Compound, Space group, Case, Method, Energy of substitution [eV]
RuAl2, Fddd, "Zr substituting for Al, 1 in 16", MACE-MPA-0 (machine-learned potential), 0.97